Computed values

Ti8C4O3 (C2/m) by r²SCAN -> ħω_p (intraband, unscreened) 2.95 eV, minimum unscreened ħω_p over polarizations 2.52 eV, lowest plasmon energy 12.76 eV, plasmonic FOM (−Re ε/Im ε) at 633 nm 0.28, αs (opaque sample) 43 %, visible light transmittance of a 10 nm film 33 %
Rh5Cu (P4/mmm) by r²SCAN -> ħω_p (intraband, unscreened) 7.03 eV, minimum unscreened ħω_p over polarizations 6.36 eV, lowest plasmon energy 8.90 eV, plasmonic FOM (−Re ε/Im ε) at 633 nm 1.2, αs (opaque sample) 18 %, visible light transmittance of a 10 nm film 12 %
FeRhPd (I4mm) by r²SCAN -> ħω_p (intraband, unscreened) 5.91 eV, minimum unscreened ħω_p over polarizations 4.90 eV, plasmonic FOM (−Re ε/Im ε) at 633 nm 0.47, αs (opaque sample) 30 %, visible light transmittance of a 10 nm film 18 %, width of the hyperbolic frequency range 0.00 eV
TaPd6Cu (P4/mmm) by r²SCAN -> ħω_p (intraband, unscreened) 4.22 eV, αs (opaque sample) 39 %, visible light transmittance of a 10 nm film 11 %, width of the hyperbolic frequency range 0.00 eV, average interband dielectric loss factor ε″ over the 800–2500 nm band 31
La4GaTeSe2 (P2/m) by r2SCAN+rVV10 -> ħω_p (intraband, unscreened) 2.88 eV, minimum unscreened ħω_p over polarizations 2.58 eV, lowest plasmon energy 11.11 eV, αs (opaque sample) 59 %, visible light transmittance of a 10 nm film 56 %, width of the hyperbolic frequency range 0.00 eV
Sc3Pt4Sn4 (Immm) by r²SCAN -> ħω_p (intraband, unscreened) 2.63 eV, minimum unscreened ħω_p over polarizations 1.91 eV, lowest plasmon energy 14.58 eV, αs (opaque sample) 49 %, visible light transmittance of a 10 nm film 24 %, width of the hyperbolic frequency range 0.00 eV
Ba2Au4ZnSn3 (P-4m2) by r²SCAN -> ħω_p (intraband, unscreened) 4.44 eV, minimum unscreened ħω_p over polarizations 3.76 eV, lowest plasmon energy 10.71 eV, plasmonic FOM (−Re ε/Im ε) at 633 nm 0.24, αs (opaque sample) 40 %, visible light transmittance of a 10 nm film 26 %
MgTa2Pd9 (P4/mmm) by r²SCAN -> ħω_p (intraband, unscreened) 2.15 eV, minimum unscreened ħω_p over polarizations 1.73 eV, lowest plasmon energy 21.22 eV, αs (opaque sample) 41 %, visible light transmittance of a 10 nm film 10 %, width of the hyperbolic frequency range 0.00 eV
Hf4GeSe5 (C2/m) by r²SCAN -> ħω_p (intraband, unscreened) 3.32 eV, minimum unscreened ħω_p over polarizations 2.02 eV, lowest plasmon energy 19.29 eV, αs (opaque sample) 61 %, visible light transmittance of a 10 nm film 41 %, width of the hyperbolic frequency range 0.32 eV
Ca3Au7Si4 (Imm2) by r²SCAN -> ħω_p (intraband, unscreened) 3.88 eV, minimum unscreened ħω_p over polarizations 2.99 eV, lowest plasmon energy 13.10 eV, plasmonic FOM (−Re ε/Im ε) at 633 nm 0.05, αs (opaque sample) 43 %, visible light transmittance of a 10 nm film 24 %
SrZnGaGe2 (I-4m2) by r²SCAN -> ħω_p (intraband, unscreened) 4.90 eV, minimum unscreened ħω_p over polarizations 2.82 eV, lowest plasmon energy 13.55 eV, αs (opaque sample) 40 %, visible light transmittance of a 10 nm film 14 %, width of the hyperbolic frequency range 0.00 eV
LuRh4B4 (P42/nmc) by r²SCAN -> ħω_p (intraband, unscreened) 3.76 eV, plasmonic FOM (−Re ε/Im ε) at 633 nm 0.02, αs (opaque sample) 44 %, visible light transmittance of a 10 nm film 24 %, average interband dielectric loss factor ε″ over the 800–2500 nm band 32
TiVB4 (Immm) by r²SCAN -> ħω_p (intraband, unscreened) 5.45 eV, minimum unscreened ħω_p over polarizations 4.91 eV, lowest plasmon energy 11.47 eV, plasmonic FOM (−Re ε/Im ε) at 633 nm 0.00, αs (opaque sample) 41 %, visible light transmittance of a 10 nm film 22 %
Sr3Ag4Al4 (I-43m) by r²SCAN -> ħω_p (intraband, unscreened) 2.58 eV, lowest plasmon energy 10.53 eV, plasmonic FOM (−Re ε/Im ε) at 633 nm 0.19, αs (opaque sample) 41 %, visible light transmittance of a 10 nm film 24 %, average interband dielectric loss factor ε″ over the 800–2500 nm band 33
Ca3Zn2In (Cmmm) by r²SCAN -> ħω_p (intraband, unscreened) 5.72 eV, minimum unscreened ħω_p over polarizations 5.49 eV, lowest plasmon energy 11.50 eV, plasmonic FOM (−Re ε/Im ε) at 633 nm 0.36, αs (opaque sample) 32 %, visible light transmittance of a 10 nm film 35 %
AuSnSe2 (R-3m) by r²SCAN -> ħω_p (intraband, unscreened) 5.55 eV, minimum unscreened ħω_p over polarizations 5.30 eV, lowest plasmon energy 16.02 eV, αs (opaque sample) 44 %, visible light transmittance of a 10 nm film 22 %, width of the hyperbolic frequency range 0.00 eV
Y3RhGa3Si2 (P-62m) by r²SCAN -> ħω_p (intraband, unscreened) 2.91 eV, minimum unscreened ħω_p over polarizations 2.75 eV, lowest plasmon energy 15.10 eV, αs (opaque sample) 50 %, visible light transmittance of a 10 nm film 22 %, width of the hyperbolic frequency range 0.00 eV
In8Ga3Sn4 (P-4m2) by r²SCAN -> ħω_p (intraband, unscreened) 5.80 eV, minimum unscreened ħω_p over polarizations 5.65 eV, lowest plasmon energy 12.00 eV, plasmonic FOM (−Re ε/Im ε) at 633 nm 1.9, αs (opaque sample) 12 %, visible light transmittance of a 10 nm film 12 %
In5Sn2 (C2/m) by r²SCAN -> ħω_p (intraband, unscreened) 8.61 eV, minimum unscreened ħω_p over polarizations 8.32 eV, lowest plasmon energy 11.66 eV, plasmonic FOM (−Re ε/Im ε) at 633 nm 1.4, αs (opaque sample) 14 %, visible light transmittance of a 10 nm film 12 %
Ba3Sn2Bi3 (C2/m) by r2SCAN+rVV10 -> ħω_p (intraband, unscreened) 2.77 eV, minimum unscreened ħω_p over polarizations 1.90 eV, lowest plasmon energy 9.97 eV, αs (opaque sample) 53 %, visible light transmittance of a 10 nm film 28 %, width of the hyperbolic frequency range 0.00 eV
SrPd2Ag3 (P6/mmm) by r²SCAN -> ħω_p (intraband, unscreened) 5.31 eV, minimum unscreened ħω_p over polarizations 5.16 eV, lowest plasmon energy 6.83 eV, plasmonic FOM (−Re ε/Im ε) at 633 nm 0.61, αs (opaque sample) 39 %, visible light transmittance of a 10 nm film 45 %
Pd5Au7 (C2/m) by r²SCAN -> ħω_p (intraband, unscreened) 5.65 eV, minimum unscreened ħω_p over polarizations 4.99 eV, lowest plasmon energy 22.57 eV, plasmonic FOM (−Re ε/Im ε) at 633 nm 0.45, αs (opaque sample) 35 %, visible light transmittance of a 10 nm film 27 %
PdPtTe3 (R-3m) by r2SCAN+rVV10 -> ħω_p (intraband, unscreened) 3.95 eV, minimum unscreened ħω_p over polarizations 2.69 eV, lowest plasmon energy 18.57 eV, plasmonic FOM (−Re ε/Im ε) at 633 nm 0.50, αs (opaque sample) 33 %, visible light transmittance of a 10 nm film 23 %
NiRh5Pt4 (P4/mmm) by r²SCAN -> ħω_p (intraband, unscreened) 6.28 eV, minimum unscreened ħω_p over polarizations 5.17 eV, plasmonic FOM (−Re ε/Im ε) at 633 nm 1.1, αs (opaque sample) 18 %, visible light transmittance of a 10 nm film 14 %, width of the hyperbolic frequency range 0.00 eV
Sr3NiFe2O9 (P-3m1) by r2SCAN+U -> ħω_p (intraband, unscreened) 2.37 eV, minimum unscreened ħω_p over polarizations 2.23 eV, lowest plasmon energy 4.24 eV, width Δ(ħω) of the transparency band above the plasmon 0.00 eV, αs (opaque sample) 61 %, visible light transmittance of a 10 nm film 60 %
Sc2MgP2 (P4/mbm) by r²SCAN -> ħω_p (intraband, unscreened) 1.84 eV, minimum unscreened ħω_p over polarizations 1.66 eV, lowest plasmon energy 17.03 eV, αs (opaque sample) 53 %, visible light transmittance of a 10 nm film 28 %, width of the hyperbolic frequency range 0.00 eV
Sc4RhPd3 (P4/mmm) by r²SCAN -> ħω_p (intraband, unscreened) 5.87 eV, lowest plasmon energy 10.87 eV, plasmonic FOM (−Re ε/Im ε) at 633 nm 0.58, αs (opaque sample) 38 %, visible light transmittance of a 10 nm film 53 %, width of the hyperbolic frequency range 0.00 eV
Nb2CSe (P63/mmc) by r²SCAN -> ħω_p (intraband, unscreened) 4.11 eV, minimum unscreened ħω_p over polarizations 2.57 eV, lowest plasmon energy 21.90 eV, plasmonic FOM (−Re ε/Im ε) at 633 nm 0.22, αs (opaque sample) 43 %, visible light transmittance of a 10 nm film 29 %
Ti8ZnC4 (C2/m) by r²SCAN -> ħω_p (intraband, unscreened) 2.59 eV, minimum unscreened ħω_p over polarizations 2.14 eV, lowest plasmon energy 15.19 eV, αs (opaque sample) 50 %, visible light transmittance of a 10 nm film 32 %, width of the hyperbolic frequency range 0.00 eV
HfZr3Cu2 (P4/mmm) by r²SCAN -> ħω_p (intraband, unscreened) 3.64 eV, minimum unscreened ħω_p over polarizations 3.09 eV, lowest plasmon energy 16.06 eV, plasmonic FOM (−Re ε/Im ε) at 633 nm 0.29, αs (opaque sample) 39 %, visible light transmittance of a 10 nm film 26 %
Ru5PdGa6 (Immm) by r²SCAN -> ħω_p (intraband, unscreened) 5.03 eV, minimum unscreened ħω_p over polarizations 4.48 eV, lowest plasmon energy 19.58 eV, αs (opaque sample) 44 %, visible light transmittance of a 10 nm film 32 %, width of the hyperbolic frequency range 0.00 eV
FeRuRh2 (I4/mmm) by r²SCAN -> ħω_p (intraband, unscreened) 3.98 eV, minimum unscreened ħω_p over polarizations 3.58 eV, lowest plasmon energy 9.25 eV, plasmonic FOM (−Re ε/Im ε) at 633 nm 0.55, αs (opaque sample) 25 %, visible light transmittance of a 10 nm film 8 %